DFT results

According to HSE06 on r²SCAN geometries, an O atom (bonded to 2 In and 1 Ga; 2.65 Å from the defect) at interstitial H (charge -1; as H on metal; nearest metals Zn at 1.6 Å, Zn at 2.0 Å, In at 2.7 Å, Ga at 2.8 Å and Zn at 3.1 Å) in amorphous InGaZnO4 (cooled at 270 K/ps) (remark: such values missed their lab check; a learned potential made the glass; usually not the lowest form at this charge; includes a lasting rearrangement of the glass) has a C_Q(¹⁷O) of 4.82 MHz.
According to r²SCAN ΔSCF on r²SCAN+rVV10 geometries, an N atom (in a molecule with no bond to the surface; bonded to 2 C) of intact adsorbed 1,2,4-triazole on amorphous SiO2 with 4.1 Si-CH3 per nm² (coverage 0.69 per nm²) (remark: its lab check passed, but had no case like this; one small patch, and a learned potential made the glass) has a N 1s core-level binding energy (CLBE, from the surface's pre-adsorption vacuum level, aligned to one measured peak) of 403.42 eV.